Simulation summary

Task: estimate the HSE06 result for interstitial Fe in Al4Sb3As (P-43m) (an ordered alloy) (remark: a lower state may be missing; spin-orbit coupling matters here, and is left out; a less sure level; may be too deep; less sure for a partly filled d or f shell; this method missed its lab check).
Answer: (+/0) level relative to the valence band maximum 1.38 eV and (+/0) level's depth below the conduction band minimum 0.05 eV

Task: estimate the dielectric-dependent range-separated hybrid r²SCAN result for an adatom of Se on free-standing monolayer SnSe (puckered) (remark: a charge is only barely stable; such values missed their lab check).
Answer: (2+/0) level relative to the valence band maximum 0.13 eV, (2+/0) level's depth below the conduction band minimum 2.06 eV and vacuum-aligned ε(+2/0) -4.96 eV

Task: estimate the HISS result for the (Nb_Hf–In_Hf) defect complex in monoclinic hafnium(IV) oxide (total spin moment of 1 μB in the -1 charge state and 2 μB in the -2 charge state, with a metastable structure in the -1 charge state) (remark: the pair isn't bound at some charges; this method missed its lab check).
Answer: (−/2−) level relative to the valence band maximum 5.30 eV and (−/2−) level's depth below the conduction band minimum 1.28 eV

Q: What does HSE06 give for Au_i in trigonal yttrium oxide fluoride (remark: a lower state may be missing; spin-orbit coupling matters here, and is left out; less sure for a partly filled d or f shell; the host's gap may be too narrow; this method missed its lab check)?
A: The (3+/+) level relative to the valence band maximum is 1.44 eV and the (3+/+) level's depth below the conduction band minimum is 5.19 eV.

Task: estimate the HSE06 result for the (N_i–Si_Ga) defect complex in wurtzite gallium mononitride (most stable geometry for each charge state) (remark: the pair may not be bound; not checked against measurements).
Answer: (2+/+) level relative to the valence band maximum 1.02 eV, pressure derivative of the (+2/+1) level position above the valence-band maximum -12 meV/GPa and d[EC − ε(+2/+1)]/dP 50 meV/GPa

Task: estimate the r2SCAN result for C on O's site next to Nb on Zr's site in monoclinic ZrO2 (P21/c) (in its lowest form at each charge) (remark: not checked against measurements).
Answer: (−/2−) level relative to the valence band maximum 4.13 eV, pressure derivative of the (-1/-2) level position above the valence-band maximum 26 meV/GPa and d[EC − ε(-1/-2)]/dP -25 meV/GPa

Q: What does HSE06 give for interstitial C in InAl3As4 (P-43m) (an ordered alloy) (remark: a charge may not be stable; a lower state may be missing; this method missed its lab check)?
A: The (−/2−) level relative to the valence band maximum is 2.01 eV and the (−/2−) level's depth below the conduction band minimum is 0.14 eV.

Task: estimate the r2SCAN result for C on O's site in alpha-Al2O3 (R-3c) (net spin 0 μB at charge +6 and 1 μB at charge +5, in a metastable form at charge +5) (remark: it has rearranged away from the named sites; one charge is never the lowest (negative U); the same atoms are lower as another defect; an unsure charge correction; this method missed its lab check).
Answer: (6+/5+) level relative to the valence band maximum 1.73 eV and (6+/5+) level's depth below the conduction band minimum 5.43 eV

Task: estimate the r²SCAN with HSE06 band edges result for Ag_Li in ferroelectric lithium metaniobate (remark: less sure for a partly filled d or f shell; a charge may not be stable; the host's gap is unsure).
Answer: (4+/3+) level relative to the valence band maximum 1.20 eV, (4+/3+) level's depth below the conduction band minimum 3.83 eV, (3+/2+) level relative to the valence band maximum 1.35 eV, (3+/2+) level's depth below the conduction band minimum 3.68 eV, (2+/+) level relative to the valence band maximum 1.85 eV and (2+/+) level's depth below the conduction band minimum 3.18 eV

Q: What does DD-RSH-CAM give for Mo_Al in alpha-aluminium trifluoride (#167) (remark: less sure for a partly filled d or f shell; the host's gap may be too wide)?
A: The (−/2−) level relative to the valence band maximum is 14.51 eV, the (−/2−) level's depth below the conduction band minimum is 1.02 eV, the (2−/3−) level relative to the valence band maximum is 15.21 eV and the (2−/3−) level's depth below the conduction band minimum is 0.32 eV.

Task: estimate the DD-RSH-CAM result for Pd_Zr in hafnium zirconate (#65) (remark: less sure for a partly filled d or f shell).
Answer: (2−/3−) level relative to the valence band maximum 4.96 eV, (2−/3−) level's depth below the conduction band minimum 1.56 eV, (3−/4−) level relative to the valence band maximum 5.86 eV and (3−/4−) level's depth below the conduction band minimum 0.66 eV

Task: estimate the r²SCAN with HSE06 band edges result for W_Si in hafnon (hafnium(IV) silicate) (remark: spin-orbit coupling matters here, and is left out; less sure for a partly filled d or f shell; the host's gap may be too narrow).
Answer: (−/3−) level relative to the valence band maximum 6.06 eV and (−/3−) level's depth below the conduction band minimum 1.19 eV

Task: estimate the r²SCAN with HSE06 band edges + a hydrogenic model with r²SCAN's band mass result for Zn_Al in Ga3AlP4 (#215) (alloy with an ordered atomic arrangement) (remark: this method missed its lab check).
Answer: (0/−) level relative to the valence band maximum 0.08 eV and (0/−) level's depth below the conduction band minimum 2.21 eV

Q: What does HISS give for Cr_Ti in rutile titanium(IV) oxide (#136) (net magnetization 1 μB (q = +1), 2 μB (q = 0)) (remark: depends on the cell's size; this method missed its lab check)?
A: The (+/0) level relative to the valence band maximum is 0.79 eV and the (+/0) level's depth below the conduction band minimum is 3.37 eV.

Q: What does HSE06 give for As_W defect in a free-standing 2H-WS2 monolayer (remark: such values missed their lab check)?
A: The (−/2−) level relative to the valence band maximum is 2.66 eV, the (−/2−) level's depth below the conduction band minimum is -0.30 eV and the vacuum-aligned ε(-1/-2) is -3.45 eV.

Task: estimate the HSE06 on r²SCAN geometries result for a single interstitial Mg atom in a-La2Si2O7 (averaged over cells with only the lowest-energy site of each counted) (remark: not checked against measurements; a learned potential made the glass; a charge between them is left out, as it didn't stay on the guest).
Answer: (2+/0) level relative to the valence band maximum 4.71 eV